DFT results

According to RPBE ΔSCF on r2SCAN+rVV10 geometries, a surface Ir atom (bonded to 9 Ir, and to Cl of the adsorbate; level with the adsorbate-free surface's top heavy atom; one of 3 alike) beside reacted HCl (split into Cl (on Ir) and H (on Ir)) on bare Ir(111) surface (coverage 0.98 per nm²) (remark: other products may be lower) has an Ir 4f7/2 BE (vs. E_F, one-point calibration to experiment) of 60.45 eV and an Ir 4f7/2 relative binding energy (substrate line set to zero) of -0.36 eV.